Simulation summary

Within harmonic transition-state theory on RPBE//rev-vdW-DF2, the reaction CH3CH(CH3)NH* → CH3CH(CH3)N* + H* on Al/Ni-terminated NiAl(110) is found to have a log10 of the forward rate coefficient in s⁻¹ at 200 °C of 4.3, a log10 of the forward rate coefficient in s⁻¹ at 300 °C of 5.8, a log10 of the forward rate coefficient in s⁻¹ at 400 °C of 6.9 and a log10 of the site-normalized backward rate constant in s⁻¹ at unit coverages, 300 °C of 4.3.
Within harmonic transition-state theory on r2SCAN+rVV10//rev-vdW-DF2, the reaction Al(C2H5)2(Cp)* → Al(C2H5)2* + (Cp)* on Al/Sc-terminated Al3Sc(111) (remark: the same calculation in rev-vdW-DF2 missed its lab check on barriers) is found to have a log10 of the forward rate coefficient in s⁻¹ at 200 °C of 10.3, a log10 of the forward rate coefficient in s⁻¹ at 300 °C of 10.9, a log10 of the forward rate coefficient in s⁻¹ at 400 °C of 11.3, a log10 of the site-normalized backward rate constant in s⁻¹ at unit coverages, 300 °C of 1.8 and a log10 γ at 300 °C, γ = reaction probability per gas-surface collision of 0.0.
Within harmonic transition-state theory on RPBE//rev-vdW-DF2, the Langmuir–Hinshelwood step cyclo[C(CC)CHCHCCHCH](a) + O(a) → cyclo[C(CC)CCHCCHCH](a) + OH(a) over Ru(101̄1) is found to have a log10(kf/s⁻¹) at 200 °C, per site at unit coverages of -6.0, a log10(kf/s⁻¹) at 300 °C, per site at unit coverages of -2.6, a log10(kf/s⁻¹) at 400 °C, per site at unit coverages of -0.3 and a log10 of the site-normalized backward rate constant in s⁻¹ at unit coverages, 300 °C of 3.6.
the reaction Ir(acac)3* → Ir(CH3C(O)CHC(CH2)O)(acac)2* + H* on Si-terminated IrSi(011) (axes b < a < c) (acac: acetylacetonate) was studied in harmonic transition-state theory on RPBE//rev-vdW-DF2 (remark: the barrier may be too low, as DFT didn't follow the whole path; the reactant is unbound in this method, so this means little), where its log10 of the forward rate coefficient in s⁻¹ at 200 °C equals -3.4, its log10 of the forward rate coefficient in s⁻¹ at 300 °C equals -0.7 and its log10 of the forward rate coefficient in s⁻¹ at 400 °C equals 1.1.
the surface reaction NH₃* + Br* ⟶ NH₂* + HBr* on the Mo(111) slab was studied in harmonic transition-state theory on r2SCAN+rVV10//rev-vdW-DF2 (remark: the same calculation in rev-vdW-DF2 missed its lab check on barriers), where its log10(kf/s⁻¹) at 200 °C, per site at unit coverages equals -8.9, its log10(kf/s⁻¹) at 300 °C, per site at unit coverages equals -5.1, its log10(kf/s⁻¹) at 400 °C, per site at unit coverages equals -2.5 and its log10 of the site-normalized backward rate constant in s⁻¹ at unit coverages, 300 °C equals 11.5.
the reaction Si(CH3)3* → Si(CH3)2* + CH3* on Cu(111) was studied in harmonic transition-state theory on optB88-vdW//rev-vdW-DF2 (remark: the same calculation in rev-vdW-DF2 missed its lab check on barriers; only an estimate, as no saddle converged), where its log10 of the forward rate coefficient in s⁻¹ at 200 °C equals 0.9, its log10 of the forward rate coefficient in s⁻¹ at 300 °C equals 3.0, its log10 of the forward rate coefficient in s⁻¹ at 400 °C equals 4.4 and its log10 of the site-normalized backward rate constant in s⁻¹ at unit coverages, 300 °C equals 9.9.
*RuCl(CO)₃ → *Ru(CO)₃ + *Cl on RuAl(100) (Al-terminated) was studied in harmonic transition-state theory on rev-vdW-DF2 (remark: this method missed its lab check on barriers), where its log10 of the forward rate coefficient in s⁻¹ at 200 °C equals 12.3, its log10 of the forward rate coefficient in s⁻¹ at 300 °C equals 12.6, its log10 of the forward rate coefficient in s⁻¹ at 400 °C equals 12.9 and its log10 of the site-normalized backward rate constant in s⁻¹ at unit coverages, 300 °C equals -0.2.
Within harmonic transition-state theory on optB88-vdW//rev-vdW-DF2, the reaction Mo((CH3)3CN)* → Mo(CH3C(CH2)(CH3)N)* + H* on Si-terminated Mo3Si(110) (remark: the same calculation in rev-vdW-DF2 missed its lab check on barriers; the barrier may be too low, as DFT didn't follow the whole path) is found to have a log10 of the forward rate coefficient in s⁻¹ at 200 °C of 4.8, a log10 of the forward rate coefficient in s⁻¹ at 300 °C of 6.2, a log10 of the forward rate coefficient in s⁻¹ at 400 °C of 7.2 and a log10 of the site-normalized backward rate constant in s⁻¹ at unit coverages, 300 °C of 12.0.
Within harmonic transition-state theory on RPBE//rev-vdW-DF2, loss of one H atom from adsorbed CH₂OH to the surface, forming CHOH* and H*, on Al-terminated CuAl₂(001) (θ phase) is found to have a log10 of the forward rate coefficient in s⁻¹ at 200 °C of -3.1, a log10 of the forward rate coefficient in s⁻¹ at 300 °C of -0.3, a log10 of the forward rate coefficient in s⁻¹ at 400 °C of 1.7 and a log10 of the site-normalized backward rate constant in s⁻¹ at unit coverages, 300 °C of 0.1.
Within harmonic transition-state theory on rev-vdW-DF2, the decomposition of Mo(PF₃)₆* to Mo(PF₃)₅* + PF₃* on the Si-terminated (101̄1) facet of hexagonal-phase MoSi₂ (remark: this method missed its lab check on barriers) is found to have a log10 of the forward rate coefficient in s⁻¹ at 200 °C of -0.7, a log10 of the forward rate coefficient in s⁻¹ at 300 °C of 1.7, a log10 of the forward rate coefficient in s⁻¹ at 400 °C of 3.5, a log10 of the site-normalized backward rate constant in s⁻¹ at unit coverages, 300 °C of -3.2 and a log10 γ at 300 °C, γ = reaction probability per gas-surface collision of -12.7.
the reaction TiCpCl2* + Al(CH3)2Cl2* → Ti(CH3)CpCl2* + Al(CH3)Cl2* on Al-terminated Al3Ti(110) was studied in harmonic transition-state theory on rev-vdW-DF2 (remark: this method missed its lab check on barriers; only an estimate, as no saddle converged; further bonds break past the saddle), where its log10(kf/s⁻¹) at 200 °C, per site at unit coverages equals -8.0, its log10(kf/s⁻¹) at 300 °C, per site at unit coverages equals -4.6, its log10(kf/s⁻¹) at 400 °C, per site at unit coverages equals -2.2 and its log10 of the site-normalized backward rate constant in s⁻¹ at unit coverages, 300 °C equals -1.3.
the reaction Pt(MeCp)(CH3)2* → Pt(CH3)2* + (MeCp)* on Si-terminated PtSi(011) (axes b < a < c) was studied in harmonic transition-state theory on r2SCAN+rVV10//rev-vdW-DF2 (remark: the same calculation in rev-vdW-DF2 missed its lab check on barriers; the barrier may be far too high, as the path may not begin at the reactant's lowest pose), where its log10 of the forward rate coefficient in s⁻¹ at 200 °C equals 6.0, its log10 of the forward rate coefficient in s⁻¹ at 300 °C equals 7.2 and its log10 of the forward rate coefficient in s⁻¹ at 400 °C equals 8.1.